Q: What does r2SCAN give for MgHgS2 in Cm?
A: The bulk over shear modulus is 3.33, the longitudinal sound speed is 4.07 km/s, the transverse sound speed is 1.88 km/s, the mean sound speed is 2.12 km/s, the Debye temperature is 218 K and the minimum lattice thermal conductivity is 0.52 W/(m K).

Task: estimate the r2SCAN result for Sr2Au6Sn in Fm-3m (remark: metallic, and in good metals electrons carry most of the heat).
Answer: bulk over shear modulus 6.25, longitudinal sound speed 2.79 km/s, transverse sound speed 1.01 km/s, mean sound speed 1.15 km/s, Debye temperature 119 K and minimum lattice thermal conductivity 0.32 W/(m K)

Task: estimate the r2SCAN result for Cd5(PO4)3Cl in P63/m.
Answer: bulk over shear modulus 2.87, longitudinal sound speed 5.18 km/s, transverse sound speed 2.52 km/s, mean sound speed 2.84 km/s, Debye temperature 362 K and minimum lattice thermal conductivity 1.0 W/(m K)

Q: What does r2SCAN give for Zn2PdF6 in P-31m?
A: The bulk over shear modulus is 3.03, the longitudinal sound speed is 5.22 km/s, the transverse sound speed is 2.50 km/s, the mean sound speed is 2.81 km/s, the Debye temperature is 363 K and the minimum lattice thermal conductivity is 1.1 W/(m K).

Q: What does r²SCAN+rVV10 give for Sc(IO3)3 in R-3?
A: The bulk over shear modulus is 1.91, the longitudinal sound speed is 3.78 km/s, the transverse sound speed is 2.10 km/s, the mean sound speed is 2.34 km/s, the Debye temperature is 285 K and the minimum lattice thermal conductivity is 0.74 W/(m K).

Task: estimate the r²SCAN+rVV10 result for NaTc12Br25 in P-1.
Answer: bulk over shear modulus 2.06, longitudinal sound speed 2.27 km/s, transverse sound speed 1.23 km/s, mean sound speed 1.37 km/s, Debye temperature 134 K and minimum lattice thermal conductivity 0.28 W/(m K)

Task: estimate the r2SCAN result for Sc4NiRu2Sn in R-3m (remark: metallic, and in good metals electrons carry most of the heat).
Answer: bulk over shear modulus 2.74, longitudinal sound speed 5.24 km/s, transverse sound speed 2.59 km/s, mean sound speed 2.91 km/s, Debye temperature 334 K and minimum lattice thermal conductivity 0.86 W/(m K)

Q: What does r2SCAN give for Sr3B6O11(OH)2 in P-1?
A: The bulk over shear modulus is 2.06, the longitudinal sound speed is 6.46 km/s, the transverse sound speed is 3.51 km/s, the mean sound speed is 3.92 km/s, the Debye temperature is 534 K and the minimum lattice thermal conductivity is 1.6 W/(m K).

Q: What does r2SCAN give for Sc6IrPd5 in Cmmm (remark: metallic, and in good metals electrons carry most of the heat)?
A: The bulk over shear modulus is 3.08, the longitudinal sound speed is 4.87 km/s, the transverse sound speed is 2.32 km/s, the mean sound speed is 2.61 km/s, the Debye temperature is 298 K and the minimum lattice thermal conductivity is 0.78 W/(m K).

Task: estimate the r²SCAN+rVV10 result for RbAs in P212121.
Answer: bulk over shear modulus 2.16, longitudinal sound speed 2.74 km/s, transverse sound speed 1.47 km/s, mean sound speed 1.64 km/s, Debye temperature 151 K and minimum lattice thermal conductivity 0.30 W/(m K)

Task: estimate the r2SCAN result for KLi4NbO5 in P-1.
Answer: bulk over shear modulus 1.60, longitudinal sound speed 6.45 km/s, transverse sound speed 3.76 km/s, mean sound speed 4.17 km/s, Debye temperature 561 K and minimum lattice thermal conductivity 1.6 W/(m K)

Task: estimate the r2SCAN result for YScAu in Pnma (remark: metallic, and in good metals electrons carry most of the heat).
Answer: bulk over shear modulus 2.73, longitudinal sound speed 3.97 km/s, transverse sound speed 1.97 km/s, mean sound speed 2.21 km/s, Debye temperature 228 K and minimum lattice thermal conductivity 0.53 W/(m K)

Q: What does r2SCAN give for V5Se2S2 in C2/m?
A: The bulk over shear modulus is 1.20, the longitudinal sound speed is 4.87 km/s, the transverse sound speed is 3.06 km/s, the mean sound speed is 3.37 km/s, the Debye temperature is 391 K and the minimum lattice thermal conductivity is 0.93 W/(m K).

Task: estimate the r2SCAN result for Ni2AgZn3 in P4/mmm (remark: metallic, and in good metals electrons carry most of the heat).
Answer: bulk over shear modulus 2.90, longitudinal sound speed 4.73 km/s, transverse sound speed 2.30 km/s, mean sound speed 2.58 km/s, Debye temperature 328 K and minimum lattice thermal conductivity 0.94 W/(m K)

Q: What does r²SCAN+rVV10 give for ScBr2Cl in C2/m?
A: The bulk over shear modulus is 1.79, the longitudinal sound speed is 2.78 km/s, the transverse sound speed is 1.58 km/s, the mean sound speed is 1.75 km/s, the Debye temperature is 170 K and the minimum lattice thermal conductivity is 0.35 W/(m K).

Task: estimate the r2SCAN result for ScTaCoRu in P4mm (remark: metallic, and in good metals electrons carry most of the heat).
Answer: bulk over shear modulus 1.87, longitudinal sound speed 5.27 km/s, transverse sound speed 2.94 km/s, mean sound speed 3.28 km/s, Debye temperature 390 K and minimum lattice thermal conductivity 0.99 W/(m K)

Q: What does r2SCAN give for Sr2Zn(BO3)2 in C2/m?
A: The bulk over shear modulus is 2.22, the longitudinal sound speed is 6.04 km/s, the transverse sound speed is 3.21 km/s, the mean sound speed is 3.58 km/s, the Debye temperature is 474 K and the minimum lattice thermal conductivity is 1.4 W/(m K).

Task: estimate the r2SCAN result for Ca2Ga3Ge in Pmm2 (remark: metallic, and in good metals electrons carry most of the heat).
Answer: bulk over shear modulus 1.29, longitudinal sound speed 5.06 km/s, transverse sound speed 3.12 km/s, mean sound speed 3.44 km/s, Debye temperature 362 K and minimum lattice thermal conductivity 0.79 W/(m K)

Q: What does r2SCAN give for PrCuCd in P-62m (remark: metallic, and in good metals electrons carry most of the heat)?
A: The bulk over shear modulus is 3.09, the longitudinal sound speed is 3.54 km/s, the transverse sound speed is 1.68 km/s, the mean sound speed is 1.89 km/s, the Debye temperature is 199 K and the minimum lattice thermal conductivity is 0.48 W/(m K).

Q: What does r2SCAN give for SrCa2Ag3 in P4/mmm (remark: metallic, and in good metals electrons carry most of the heat)?
A: The bulk over shear modulus is 2.33, the longitudinal sound speed is 3.36 km/s, the transverse sound speed is 1.76 km/s, the mean sound speed is 1.97 km/s, the Debye temperature is 196 K and the minimum lattice thermal conductivity is 0.43 W/(m K).

Task: estimate the r2SCAN result for Y2NiGa in P21/m (remark: metallic, and in good metals electrons carry most of the heat).
Answer: bulk over shear modulus 2.72, longitudinal sound speed 4.24 km/s, transverse sound speed 2.11 km/s, mean sound speed 2.36 km/s, Debye temperature 252 K and minimum lattice thermal conductivity 0.60 W/(m K)

Task: estimate the r2SCAN result for V4Al23 in P63/mmc (remark: metallic, and in good metals electrons carry most of the heat).
Answer: bulk over shear modulus 1.63, longitudinal sound speed 7.82 km/s, transverse sound speed 4.55 km/s, mean sound speed 5.04 km/s, Debye temperature 599 K and minimum lattice thermal conductivity 1.5 W/(m K)

Q: What does r2SCAN give for Pt5Ga3 in Cmmm (remark: metallic, and in good metals electrons carry most of the heat)?
A: The bulk over shear modulus is 4.08, the longitudinal sound speed is 4.12 km/s, the transverse sound speed is 1.77 km/s, the mean sound speed is 2.00 km/s, the Debye temperature is 243 K and the minimum lattice thermal conductivity is 0.71 W/(m K).

Task: estimate the r2SCAN result for Sc6C2Bi3 in I4/mmm (remark: metallic, and in good metals electrons carry most of the heat).
Answer: bulk over shear modulus 1.71, longitudinal sound speed 4.61 km/s, transverse sound speed 2.64 km/s, mean sound speed 2.94 km/s, Debye temperature 313 K and minimum lattice thermal conductivity 0.71 W/(m K)